DFT results

r2SCAN+rVV10 predicts that La–Y co-doped polar o-phase HfO<sub>2</sub> (Pca2_1) with La on 3.12% and Y on 3.12% of cation sites, compensated by vacancies on 1.56% of O sites (unstressed, one Hf<sub>30</sub>LaYO<sub>63</sub> SQS, uniform polarization inversion, SA-type oxygen displacement across the cation planes, Pbcm structure on the path) (remark: this method missed its lab check; real films switch at far lower fields) has an intrinsic coercive field from the maximum slope of the switching path, forward of 17.9 MV/cm and a backward-switching intrinsic E<sub>c</sub>, from the steepest gradient of the energy–polarization path of 18.0 MV/cm.

HSE06 predicts that a defect pair of nitrogen-site fluorine and nitrogen-site phosphorus in gallium(III) nitride (charge +1, spin 1/2, about C1 symmetry, nucleus: Ga with 2 N at 1.92 Å and 1 P at 2.23 Å, with the most spin) (remark: this charge is never the stable one; the isotropic part lacks core polarization) has a smallest-magnitude principal value of the ⁶⁹Ga hyperfine tensor of 1188 MHz, a ⁶⁹Ga A-tensor eigenvalue of intermediate magnitude of 1189 MHz and a ⁶⁹Ga principal hyperfine coupling constant (largest in magnitude) of 1438 MHz.

PBEsol on HSE06 geometries predicts that Mo on Zn's site in wurtzite ZnO (P63mc) (charge +3, spin 1/2, about Cs symmetry, nucleus: O with 4 Zn at 1.94 to 1.98 Å, 4.02 Å from the atom with the most spin, mean of 2 alike) has an a<sub>iso</sub>(¹⁷O) of -4.37 MHz, a uniaxial hyperfine constant b of the oxygen-17 nucleus (A∥ = a + 2b) of -0.65 MHz and a Voronoi spin population of the atom of 0.004 electrons.

transition-state theory on r2SCAN+rVV10 with rev-vdW-DF2's prefactor gives one Ge adatom on bare c-TaN(100) (distorted) (remark: this method missed its lab check on barriers; the slab's magnetism may be an artefact; a soft, vacancy-free slab, unlike the real crystal) a site-to-site jump frequency per path along the easiest direction at 25 °C of 1.5e-05 s⁻¹, a site-to-site jump frequency per path along the easiest direction at 100 °C of 0.043 s⁻¹, a site-to-site jump frequency per path along the easiest direction at 250 °C of 370 s⁻¹ and a site-to-site jump frequency per path along the easiest direction at 400 °C of 57000 s⁻¹.

RPBE-D3(0) on r2SCAN+rVV10 geometries gives one Ne atom on free-standing graphene with a trivacancy (remark: r2SCAN+rVV10 missed its lab check on the few such cases measured) a physisorption energy (negative if bound) of -0.035 eV.

r2SCAN-D4/SMD//B3LYP-D4 predicts that aqueous-phase Sn–O bond cleavage of Sn(OH)<sub>3</sub>–OGa(OH)<sub>2</sub>(H<sub>2</sub>O) by the HF<sub>2</sub>⁻ anion (IGZO/ITO-type cluster model of an oxide of In, Ga, Zn or Sn) (3 added explicit waters, c(etchant) = 1 mol/L, via initial addition of the new group to the metal) (remark: this method missed its lab check; includes the metal's uptake of water; the metal may hold too few waters; forms with a further bridge, which can be much lower, were left out) has a relative Gibbs energy of TS1 (Sn-F bond forming and H transfer, 25 °C, separated reactants taken as zero) of -49.2 kJ/mol and a ΔG of TS2 vs. separated reactants (Sn–O cleavage, 25 °C) of -63.2 kJ/mol.

optB86b-vdW gives a bilayer of H-MoSTe (Te-Mo-S from the bottom) on H-MoSTe (S-Mo-Te from the bottom) sliding from AbA BaB to AbA CbC stacking (stacking sequence read from the bottom up, capital letters denote anions) (remark: not checked against measurements) a cell parameter a (kept at the isolated-layer value) of 3.339 Å.

r2SCAN molecular dynamics predicts that one impact of a neutral 25 eV Kr atom on (100)-oriented silicon with 13.5 × 10¹⁴ fluorine atoms/cm² added to its bare p(2×2) asymmetric-dimer surface (target at 0 K, bombarded at normal incidence, line of incidence 0.72 Å from F (1.0 Å above the surface) and 1.81 Å from Si (0.2 Å deep), depth zero at the highest host atom, negative on the vacuum side) (remark: the total energy wasn't well conserved; one trajectory, not a mean) has a lattice kinetic energy of the slab at time 55.9 fs of 11.11 eV, a lattice kinetic energy of the slab at time 76.8 fs of 12.13 eV, a lattice kinetic energy of the slab at time 235.9 fs of 6.75 eV, a lattice kinetic energy of the slab at time 337 fs of 7.68 eV, a lattice kinetic energy of the slab at time 421 fs of 6.74 eV and a lattice kinetic energy of the slab at time 541 fs of 4.41 eV.

ωB97M-V//ωB97X-D3(BJ) predicts that the gas-phase dissociative ionization TaCl<sub>4</sub>(Me-amd) + e⁻ → TaCl<sub>4</sub> + Me-amd⁺ (rearranged) + 2 e⁻ (Me-amd: N,N'-dimethylacetamidinato) (remark: not checked against measurements) has a thermodynamic threshold (T = 0 K) of 12.18 eV.

PBEsol predicts that the band of the Hf-H stretch of HfH bonded to two Cl and two O (one mode per cell) at the reacting site after the step O-HfCl3* + H2 → O-HfHCl2* + HCl (earlier: HfCl4 binds at O-H and loses Cl as HCl) on (101)-oriented alpha-cristobalite SiO<sub>2</sub> with 4.9 Q3 Si-OH surface sites per nm² (cell area 1.6 nm²) (remark: such values missed their lab check in r2SCAN+rVV10; the product may have lower forms) has a harmonic frequency of 1584 cm^-1.

LC-ωPBE-D3(BJ)/SMD//B3LYP-D4 gives the aqueous oxidation of the Ge-H bond of Ge(SiH3)2(OH)-H (a cluster model of SiGe) by HO2⁻ (3 further explicit waters, etchant at 1 mol/L, one-step oxidation) (remark: this method missed its lab check; ωB97M-V's barriers for Ge and SiGe are far above those from measured etch rates) a ΔG‡(25 °C, largest rise from reactants or any earlier minimum) of 138.7 kJ/mol and a common logarithm of the transition-state theory (TST) rate per bond per second in 1 molar etchant at 25 °C of -11.5.

RPBE//rev-vdW-DF2 gives the dissociation of SiH<sub>3</sub>CH<sub>3</sub>* into SiH<sub>2</sub>CH<sub>3</sub>* and H* on the Si-terminated NiSi<sub>2</sub>(111) surface precovered with 15.6 Si atoms/nm² (surface cell area 1.15 nm²) a transition-state energy referenced to the vapor-phase reactant of 1.16 eV and an E<sub>TS</sub>(covered) − E<sub>TS</sub>(clean), both relative to the gas phase of 0.14 eV.

optB88-vdW//rev-vdW-DF2 predicts that the reaction HfCp2NCl* → HfCp2N* + Cl* on Hf/N-terminated HfN(100) (remark: the same calculation in rev-vdW-DF2 missed its lab check) has an E<sub>a</sub> from the adsorbed reactant of 0.89 eV.

r2SCAN predicts that a defect pair of zinc-site aluminum and zinc-site aluminum in zinc telluride (charge 0, Cs symmetry, local vibrational mode: the 3rd highest of 5) has a harmonic vibrational frequency of 299 cm^-1 and a harmonic vibrational frequency (64-site supercell, single k-point) of 297 cm^-1.

PBEsol gives an SnS-type monolayer of SiS (in a form with no polar shift, on its own relaxed lattice) (remark: not checked against measurements; the gap closes away from the polar form, so it's sensitive to the k-mesh; the gap closes, so it's sensitive to the k-mesh) a total energy minus that of the polar form of 175.94 meV per 4-atom cell.

r2SCAN gives the Ti-B pair (Ti on Mo's site and interstitial B) in Mo (Im-3m) (108-site supercell, 1.98 Å apart, sharing 4 host neighbours, B beside 5 Mo) (remark: not checked against measurements; the interaction reaches far, so further shells and periodic images may matter) a pair binding energy (positive when binding is favorable) of 0.080 eV.